DFT results

When the Pt_W defect in tungsten digermanide (No. 139) (1 out of 9) is calculated with DFT (PBEsol), the near-Fermi-level density of states (DOS, window half-width ≈ 0.4 eV) is 0.285 states/eV per atom.
When Mn substituting for Cu in Ti3CuAl2 (P2/m) (1 in 4) is calculated with DFT (r2SCAN), the near-Fermi-level density of states (DOS, window half-width ≈ 0.4 eV) is 0.887 states/eV per atom.
We ran hybrid DFT (HSE06) on the Pt_Si defect (site 3 of 3) in beta′-Mg9Si5 (1 out of 10) and found that its near-Fermi-level density of states (DOS, window half-width ≈ 0.4 eV) is 0.196 states/eV per atom.
When the Pd_Co defect in WMoRu5Co (No. 38) (1 out of 4) is calculated with BLYP, the near-Fermi-level density of states (DOS, window half-width ≈ 0.4 eV) is 0.865 states/eV per atom.
We ran HSE12s on the V_Rh^{0} defect (site 2 of 3) in Rh3Cu (No. 12) (32-atom supercell) and found that its near-Fermi-level density of states (DOS, window half-width ≈ 0.4 eV) is 0.776 states/eV per atom.
When the In_Al defect (site 5 of 7) in CuAl3 (No. 164) (8.33% In doping) is calculated with DFT-LDA, the near-Fermi-level density of states (DOS, window half-width ≈ 0.4 eV) is 0.356 states/eV per atom.
When the Rh_Zn^{0} defect in Sr2Rh3Zn (No. 166) (24-atom supercell) is calculated with optB88-vdW, the near-Fermi-level density of states (DOS, window half-width ≈ 0.4 eV) is 0.840 states/eV per atom.
We ran MVS on the Vac_W^{0} defect (next to 4 Ta, 1 V and 9 W) in TaVW4 (No. 123) (24-atom supercell) and found that its near-Fermi-level density of states (DOS, window half-width ≈ 0.4 eV) is 0.614 states/eV per atom.